Simulation summary

| Crystal | Theory | Remark | Bond dissociation energy at 0 K [eV] |
|---|---|---|---|
| gas-phase dissociation BH(OiPr) → BH + OiPr | PBE0-D3(BJ)//ωB97X-D3(BJ) | not checked against measurements | 5.36 |
| gas-phase bond fission of RuS3 yielding RuS2 + S | CCSD(T)//ωB97X-D3(BJ) | not checked against measurements; some of this molecule's thresholds have a large triples correction; a ground state's spin is unsure | 4.09 |
| gas-phase bond fission of TaCl4(OSiH3) yielding TaCl3(OSiH3) + Cl | PBE0-D3(BJ)//ωB97X-D3(BJ) | not checked against measurements | 3.87 |
| the gas-phase dissociation MoBr → Mo + Br | B2GP-PLYP-D3(BJ)//ωB97X-D3(BJ) | not checked against measurements; includes a large, rough spin-orbit shift | 3.32 |
| the gas-phase dissociation InF3(C2H4) → InF2(C2H4) + F | r²SCAN-D4//ωB97X-D3(BJ) | not checked against measurements | 4.59 |
| the gas-phase dissociation GeF2Br → GeF2 + Br | r²SCAN-D4//ωB97X-D3(BJ) | not checked against measurements | 1.35 |
| the gas-phase dissociation InMeBr2 → InBr2 + CH3 | r²SCAN-D4//ωB97X-D3(BJ) | not checked against measurements | 2.33 |
| gas-phase dissociation RuEt → Ru + C2H5 | B2GP-PLYP-D3(BJ)//ωB97X-D3(BJ) | not checked against measurements; a species has a lower, rearranged form; an atom's spin-orbit lowering may be too small | 2.09 |